DFT results

Crystal & Symmetry & System & measured & Functional & Remark & Result \\
\hline
Ir$_3$Sc$_3$Ge$_2$B & P$\bar{6}$2m, no. 189 & - & - & DFT-r2SCAN & - & mass per unit volume 10.59 g/cm³; signed distance to the hull of all other phases (positive above) 34 meV atom⁻¹; cohesive energy per atom 6.24 eV per atom; N(E$_F$) 0.30 per eV per atom \\
Al$_5$AgS$_8$ & P$\bar{4}$, no. 81 & - & Ag0.5Al2.5S4 (alloy, spinel, Fd-3m): density = 3.26 g/cm³ (X-ray density) & DFT-r2SCAN & - & mass per unit volume 2.78 g/cm³; signed distance to the hull of all other phases (positive above) 28 meV atom⁻¹; cohesive energy per atom 4.30 eV per atom \\
GaCu$_2$BS$_4$ & I$\bar{4}$, no. 82 & - & - & BSE on r2SCAN & - & S K-edge XLD 0.10 Mb; energy of the first S K-edge peak below the conduction band minimum (BSE) 0.6 eV \\
La2Ni4GeP3 & P4mm & - & - & DFT-r2SCAN & - & magnetic moment per atom 0.00 μB per atom \\
Sn$_2$InS$_4$ & C2/m, no. 12 & - & - & G₀W₀@r2SCAN & - & band narrowing at E$_F$ from r2SCAN to G0W0 -2 %; r2SCAN+G0W0 occupied QP bandwidth 8.04 eV; Z(E$_F$) from r2SCAN-based G0W0 0.666 \\
Cu$_4$Sr$_3$As$_4$ & Immm, no. 71 & - & - & DFT-r2SCAN & - & mean atomic volume 19.8 Å^3/atom \\
Zr$_8$C$_5$ & R$\bar{3}$m, no. 166 & - & - & DFT-r2SCAN & - & modulus of elasticity in shear 101 GPa; elastic modulus (E) 249 GPa \\
FeCuPr$_2$O$_6$ & P2$_1$/c, no. 14 & - & - & r2SCAN+U & - & modulus of elasticity in shear 80 GPa; elastic modulus (E) 208 GPa \\
orthorhombic GeS & Pnma & - & thermal conductivity = 2 W/(m K) (single crystal, 298 K, approximate) & Boltzmann equation in r2SCAN+rVV10 & - & r2SCAN BTE coherent share of κ$_{lat}$ at room temperature 3.00 %; κ$_{lat}$ anisotropy (most conductive over least conductive direction) at room temperature in r2SCAN with a dispersion correction 5.79; κ$_{lat}$ along the lowest-conductivity axis (T = 300 K, BTE, r²SCAN) 1.90 W/m-K; r2SCAN+vdW average phonon linewidth-to-frequency ratio at room temperature 1.2 %; average lattice thermal conductivity at room temperature from the Boltzmann transport equation with r2SCAN 5.73 W/m-K \\
PbBe$_2$GeSb$_4$ & I$\bar{4}$, no. 82 & - & - & DFT-r2SCAN & - & magnetic moment per atom 0.00 μB per atom \\
triclinic DyPSe4 & P-1, triclinic & - & - & DFT-HSE06 & - & mass per unit volume 4.53 g/cm³; signed distance to the hull of all other phases (positive above) -53 meV atom⁻¹ \\
Ga$_2$CaGeN$_4$ (102) & I$\bar{4}$2m, no. 121 & - & - & DFT-r2SCAN & - & specific surface energy 1.49 J m-2 \\
K2Te3 & Cmc21 & - & - & r2SCAN+rVV10 & - & mass per unit volume 4.15 g/cm³; signed distance to the hull of all other phases (positive above) 12 meV atom⁻¹; cohesive energy per atom 2.72 eV per atom \\
BaCu2O2 & I41/amd & - & - & DFT-HSE06 & - & calculated smallest valence-to-conduction band separation at the same k-point 2.58 eV \\
SnIn$_4$Co$_2$Zr$_4$ & P2/m, no. 10 & - & - & DFT-r2SCAN & - & magnetic moment per atom 0.00 μB per atom \\
chalcopyrite GaCuTe$_2$ & - & temperature: 300 & thermal conductivity = 0.064 W/(cm K), or 6.4 W/(m K) (chalcopyrite) & DFT-r2SCAN & - & largest eigenvalue of κ$_{lat}$ (r2SCAN, phonon BTE, T = 300 K) 11.88 W/m-K; κ$_L$ (avg., isotopically pure, 300 K, r2SCAN-BTE) 12.11 W/m-K; proportion of heat-carrying phonon scattering due to four-phonon interactions in an r2SCAN BTE calculation at room temperature 14.9 %; κ-weighted median phonon MFP (r2SCAN, BTE, 300 K) 175.9 nm; lattice contribution to the thermal conductivity along a at room temperature (Boltzmann transport, r2SCAN functional) 11.86 W/m-K; b-axis lattice thermal conductivity at room temperature from the Boltzmann transport equation with r2SCAN 11.86 W/m-K \\
Ag8In & I4/mmm & (211) surface & - & DFT-r2SCAN & - & specific surface energy 0.96 J m-2 \\
Be$_2$Co (100) & Fd$\bar{3}$m, no. 227 & - & - & DFT-r2SCAN & - & specific surface energy 3.01 J m-2 \\
CdAs$_2$ & I4$_1$22, no. 98 & - & - & DFT-r2SCAN & - & EPC constant λ at a p-type doping level of 0.1 holes/atom (r2SCAN) 1.22; logarithmic average frequency of the Eliashberg function α²F(ω) from r2SCAN with 0.1 doped holes per atom 7.8 meV; anisotropic T$_c$ at a doping of 0.1 holes per atom (r2SCAN) 8.7 K; r2SCAN-calculated critical temperature for superconductivity at a hole doping level of 0.1 per atom 8.5 K \\
Ga$_2$GeSe & I$\bar{4}$2d, no. 122 & - & - & DFT-r2SCAN & - & mass per unit volume 5.09 g/cm³; signed distance to the hull of all other phases (positive above) -6 meV atom⁻¹; cohesive energy per atom 3.37 eV per atom \\
HfSc$_2$O$_5$ & Cmcm, no. 63 & - & - & DFT-r2SCAN & - & bulk modulus B 170 GPa \\
stannite SnBeCu$_2$S$_4$ & - & - & - & strained cells' stresses (r2SCAN) & - & longitudinal modulus M passed to AMSET 132 GPa \\
Cd4ZnTe5 & I-4 & temperature: 300 & - & DFT-HSE06 & - & c-axis κ$_l$ at room temperature obtained by solving the BTE at the HSE06 level 4.94 W/m-K \\
Ge$_3$TeSe$_2$ & P3m1, no. 156 & - & - & HSE06+D3 & - & mean atomic volume 24.5 Å^3/atom \\
Rh$_3$ZrB & Pm$\bar{3}$m, no. 221 & - & - & DFT-r2SCAN & - & mean atomic volume 13.9 Å^3/atom \\
Zn$_2$GeSe$_4$ & I$\bar{4}$2m, no. 121 & - & - & PBEsol, with HSE06's band energies & - & momentum scattering time of holes 19 fs; c-axis hole mobility (tetragonal, trigonal or hexagonal crystal) 42 cm² V⁻¹ s⁻¹; full-matrix-element hole mobility along the axis where it is largest 42 cm² V⁻¹ s⁻¹; magnitude of the thermoelectric power α for hole doping of 10¹⁸ cm⁻³ within that model 500 μV/K; hole density-of-states effective mass (HSE06 bands) 1.16 m_0; electron mobility perpendicular to the c axis in a tetragonal, trigonal or hexagonal crystal 410 cm² V⁻¹ s⁻¹ \\
rhabdophane-type YPO$_4$ & - & - & - & DFT-r2SCAN & - & formation energy from the elements -3.25 eV per atom \\
CsPN$_2$ & Cmce, no. 64 & - & - & rev-vdW-DF2 & - & mass per unit volume 4.59 g/cm³; signed distance to the hull of all other phases (positive above) 12 meV atom⁻¹ \\
La$_3$Si & Pnma, no. 62 & - & - & DFT-r2SCAN & - & mean atomic volume 32.9 Å^3/atom \\
InLiGe$_2$Se$_6$ & Cc, no. 9 & - & - & HSEsol & - & static relative permittivity 8.9 \\
ZrMoN2 & P63/mmc & temperature: 300 & - & DFT-HSE06 & without scattering by electrons; metallic, and in good metals electrons carry most of the heat; the lattice part leaves out scattering by electrons, so may be too high & highest principal lattice thermal conductivity at room temperature from the Peierls–Boltzmann equation with the HSE06 hybrid functional 46.57 W/m-K; mean phonon thermal conductivity κ$_{ph}$ at room temperature for isotopically pure material (Boltzmann transport, HSE06) 46.92 W/m-K; a-axis lattice thermal conductivity at room temperature (BTE, HSE06) 46.57 W/m-K; phononic thermal conductivity κ$_{ph}$ parallel to the crystallographic b axis at room temperature from the BTE at the HSE06 level 46.57 W/m-K; c-axis κ$_l$ at room temperature obtained by solving the BTE at the HSE06 level 15.20 W/m-K \\
Ni$_3$Nb$_2$Se$_8$ & Pbam, no. 55 & - & - & phonons at Γ and the response to a field (r2SCAN) & - & ε$_s$ (AMSET input) 18.1; effective polar-mode energy E$_{po}$ 20 meV \\